DFT results

| crystal | space group | method | average volume per atom [A^3/atom] |
|---|---|---|---|
| W3TaSi8 | C2/m, monoclinic | DFT (PBEsol) | 14 |